According to optB88-vdW, the tetragonal BaMn2PAs(100) surface in I4mm (film 3.8 angstroms in thickness) has a work function of 3.9 eV. At the EV93 level, the monoclinic La3RuSn(010) surface in P21/m (film 3.6 angstroms in thickness) shows a work function of 2.0 eV. According to HSEsol, a (010) slab of dichromium boride (≈7-Å-thick layer) has a work function of 3.9 eV. According to HSE06, the trigonal YScSb2(11-20) surface in P-3m1 (film 12.6 angstroms in thickness) has a work function of 4.1 eV. At the PBEsol+SOC level, the hexagonal Pd3Cu(0001) surface in P63/mmc (film 6.7 angstroms in thickness) shows a work function of 5.3 eV. At the PBEsol level, the rhombohedral Mn2Fe4Ni(11-20) surface in R-3m (film 3.6 angstroms in thickness) (remark: doubtful) shows a work function of 4.3 eV. At the r2SCAN+SOC level, the tetragonal IrAu2Zn5(100) surface in I4/mmm (film 8.0 angstroms in thickness) (remark: doubtful: the cells may differ in a second way, such as a distortion that only some of them made, so their differences needn't come from the stated change) shows a work function of 4.2 eV. At the r2SCAN level, a (001) slab of ScVSb (thickness: approx. 13 Å, indexing: ordered cell, substitution: Y for outermost Sc) (remark: doubtful) shows a work function of 3.4 eV.